First-principles data

* (110)-oriented Cu4CdZnSn2S8 surface (P-42m): r²SCAN surface formation energy 0.51 J m-2
* (30-31)-oriented HfTi3 surface (P6_3/mmc): r²SCAN surface formation energy 2.11 J m-2
* (221)-oriented YNi4Pt surface (Cmmm): r²SCAN surface formation energy 2.02 J m-2
* (310)-oriented Zr3PbC surface (Pm-3m): r²SCAN surface formation energy 1.55 J m-2
* (10-11)-oriented LaAuZnP2 surface (P3m1): r²SCAN surface formation energy 0.49 J m-2
* (101)-oriented Rb2HgSiSe4 surface (I-42m): r²SCAN surface formation energy 0.30 J m-2
* (110)-oriented AcAlO3 surface (Pm-3m): r²SCAN surface formation energy 1.67 J m-2
* (100)-oriented eta-carbide-type Ti3Cu3O surface: r²SCAN surface formation energy 2.10 J m-2
* (10-12)-oriented BaMg2P2 surface (P-3m1): r²SCAN surface formation energy 0.72 J m-2
* (11-1)-oriented Ag2HgSnSeS3 surface (Cm): r2SCAN+rVV10 surface formation energy 0.44 J m-2
* (101)-oriented NbTe3 surface (P2_1/m): r2SCAN+rVV10 surface formation energy 0.13 J m-2
* (230)-oriented Mg3PON3 surface (Pmn2_1): r2SCAN+rVV10 surface formation energy 1.83 J m-2